First-principles data

Calculations on CN5O2Rb (No. 9) with r2SCAN+rVV10 yield a computed band gap of 3.21 eV. Calculations on GeO8Zr3 (No. 121) with DFT-HSE06 yield a computed band gap of 5.74 eV.